Simulation summary

r2SCAN predicts that an O atom (bonded to 3 In and 1 Ga; 2.96 Å from the defect) at an O vacancy holding two H (charge 0; as two H on metals; the missing O was bonded to 2 Ga; nearest metals Ga at 1.7 Å, Ga at 1.9 Å, Ga at 2.6 Å, In at 3.4 Å and In at 3.5 Å) in indium gallium oxide (amorphous, 1 In per 2 Ga) (remark: not checked against measurements; a learned potential made the glass; includes a lasting rearrangement of the glass; with the core hole its sign may differ) has an initial-state O 1s core-level binding energy shift relative to the O average in the defect-free film of -0.18 eV and an O 1s BE shift (initial state only, same atom, defective minus pristine) of -0.04 eV.

r2SCAN predicts that an O atom (bonded to 2 In and 1 Zn; to 3 In without the defect; 2.07 Å from the defect) at an O vacancy (charge +2; the missing O was bonded to 2 In, 1 Ga and 1 Zn; nearest metals Zn at 2.3 Å, Ga at 2.3 Å, In at 2.4 Å, In at 2.4 Å and Zn at 3.7 Å) in InGaZnO₄ (amorphous, quench rate = 3 K/ps) (remark: not checked against measurements; a learned potential made the glass; without the cell's charged background, about 0.2 eV higher per unit of positive charge; with the core hole its sign may differ) has an initial-state O 1s core-level binding energy shift relative to the O average in the defect-free film of 0.07 eV and an O 1s BE shift (initial state only, same atom, defective minus pristine) of 0.36 eV.

r2SCAN predicts that an O atom (bonded to 1 In, 2 Ga and 1 Zn; to 1 In and 2 Ga without the defect; 3.36 Å from the defect) at an O vacancy (charge +2; the missing O was bonded to 3 Ga; nearest metals Ga at 1.9 Å, Ga at 2.1 Å, Ga at 2.4 Å, Ga at 3.3 Å and Ga at 3.3 Å) in amorphous multicomponent oxide with In, Ga and Zn cations in a mole ratio of 1:3:2 (remark: not checked against measurements; a learned potential made the glass; includes a lasting rearrangement of the glass; without the cell's charged background, about 0.2 eV higher per unit of positive charge; with the core hole its sign may differ) has an initial-state O 1s core-level binding energy shift relative to the O average in the defect-free film of 0.92 eV and an O 1s BE shift (initial state only, same atom, defective minus pristine) of 0.59 eV.

r2SCAN predicts that an O vacancy (charge +2) in indium zinc oxide (amorphous, 2 In per 1 Zn) (remark: not checked against measurements; a learned potential made the glass; without the cell's charged background, about 0.2 eV higher per unit of positive charge; with the core hole its sign may differ; some sites aren't minima in HSE06; some sites include a lasting rearrangement of the glass) has an initial-state O 1s ⟨EB(with defect) − EB(without defect)⟩ over the same O atoms within 4 Å of the defect (average of 35 sites) of 0.16 eV, an initial-state O 1s binding energy shift (averaged over O atoms within 4 Å of the defect, relative to the same atoms in the defect-free structure, minimum of 35 sites) of -0.16 eV and a maximum over 35 defect sites of the mean initial-state O 1s core-level binding-energy shift of O atoms within 4 Å of the defect, relative to the same atoms without the defect of 0.41 eV.